Simulation summary

Ti2Ru3As2 [R3m], point defect Si_As, site 3a at 0 0 0.25, in the growth that favours it most by r²SCAN with HSE06 band edges -> formation energy with the Fermi level at midgap 0.17 eV
iodine(III) chloride [P21/c], point defect O_Cl, site 4e at 0.25 0.75 0.3 by r²SCAN+rVV10 with HSE06 band edges -> (0/1-) level relative to the valence band maximum 1.57 eV, (0/1-) level's depth below the conduction band minimum 1.31 eV
Y5Si4 [Pnma], dilute B solute on Si's site by r2SCAN -> solution energy at the solubility limit 0.94 eV, volume difference relative to the pure host -8.2 Å³ per solute atom
AgCrF7 [Pnma], (001) facet, outermost layer 2 F (out of CrF2), subsurface F, Cr (out of CrF2), F, 2 F, F, Ag, Ag, F, 2 F, F, CrF2, F, F and CrF2 by r2SCAN -> position of filled surface states above the valence band edge 0.26 eV, E_CBM − E_SS (lowest unoccupied surface state) 0.23 eV, mean of the two principal surface stresses (tension positive) 0.1 N/m
TaRuAs [F-43m], point defect C_As by HSE06 (remark: further charges may be stable) -> (1+/1-) level relative to the valence band maximum 0.32 eV, (1+/1-) level's depth below the conduction band minimum 1.01 eV
Ag2SnTe2S [Cmc21], N on Te's site by r²SCAN+rVV10 with HSE06 band edges -> (0/1-) level relative to the valence band maximum 0.28 eV, (0/1-) level's depth below the conduction band minimum 0.31 eV
LaInPO [R-3m], (0001) surface, ending in O over La, from the bulk band edges by r2SCAN -> E_vac − E_CBM 1.57 eV
YZrSb [I4/mmm], (101) facet, outermost layer half a layer of Zr, subsurface Y by r²SCAN+rVV10 -> mean of the two principal surface stresses (tension positive) 1.3 N/m
SrLaZn10 [Pmmm], (001) surface, ending in Zn over 2 Zn by r2SCAN -> work function Φ 4.11 eV
zincblende gallium monophosphide, Ga-vacancy-assisted migration of Ga-site Si, q = -2 by HSE06 (remark: this method missed its lab check) -> migration barrier in all three dimensions 2.65 eV
Sc2O3, Cl migration by the interstitial mechanism, bixbyite, charge +1 by RPA+ on r²SCAN's orbitals (remark: this method missed its lab check) -> migration barrier in all three dimensions 1.87 eV
ScCoP [Pnma], (101) facet, outermost layer ScP, subsurface Sc by r2SCAN -> mean of the two principal surface stresses (tension positive) 1.4 N/m
silver(I) tellurite [P21/c], (100) facet, outermost layer Ag2O, subsurface TeO, from the bulk band edges by r2SCAN -> ionization potential (IP) 5.21 eV
La5Ni6In11 [Cmmm], (110) facet, outermost layer La, subsurface Ni by r2SCAN -> work function Φ 3.15 eV
MgCd7Te8 [F-43m], (110) facet, outermost layer half a layer of Cd4Te4, subsurface MgCd3Te4 by r²SCAN+rVV10 -> change in distance of the outermost Te atoms from the slab midplane on relaxation 0.19 Å, change in distance of the outermost Cd atoms from the slab midplane on relaxation -0.66 Å
ZrFe6P4 [P-6m2], (20-21) facet, outermost layer FeP, subsurface Fe by r2SCAN -> work function Φ 4.30 eV
ScMg5In2 [Amm2], (011) surface, ending in 2 Mg over MgIn by r2SCAN -> work function Φ 3.65 eV
Sr2CuO2Br [R-3m], point defect V_Sr, in the growth that favours it most by r²SCAN with HSE06 band edges -> formation energy at the VBM for charge state 0 2.95 eV, formation energy at the VBM for charge state -1 4.38 eV, formation energy at the VBM for charge state -2 6.35 eV
Cu2TeCl6 [R-3] by HSE06 -> calculated E_g (monolayer) 2.66 eV
Hf0.238Y0.762NiAl [P-62m], statistically disordered mixed crystal by r2SCAN -> cell volume per atom 17.4 Å³ per atom
rhombohedral dibismuth triselenide, point defect Se_i, in the growth that favours it most by r²SCAN+rVV10 with HSE06 band edges -> formation energy at the VBM for charge state +4 1.16 eV, formation energy at the VBM for charge state +3 1.39 eV, formation energy at the VBM for charge state +2 0.99 eV, formation energy at the VBM for charge state +1 1.40 eV, formation energy at the VBM for charge state 0 1.41 eV, formation energy at the VBM for charge state -2 3.71 eV
rhombohedral Sb2Se3 [R-3m], (0001) surface, ending in Se over Sb, from the bulk band edges by r²SCAN+rVV10 -> E_vac − E_CBM 4.97 eV [experiment: Sb2Se3 (Pnma): electron affinity 4.15 eV]
TbNiGe3 [Cmmm], (001) facet, outermost layer NiGe2, subsurface TbGe and, on the other side, outermost layer TbGe, subsurface NiGe2 by r2SCAN -> averaged surface energy E_surf 1.44 J m-2, average isotropic surface stress (positive = tensile) 1.5 N/m
SrAgSF [P4/nmm], point defect La_Sr, in the growth that favours it most by r²SCAN with HSE06 band edges (remark: further charges may be stable; The perfect crystal gains by a distortion that a defect or a carrier set off in another calculation, so it is probably unstable at 0 K, and these numbers are for the undistorted form) -> formation energy with the Fermi level at midgap 0.18 eV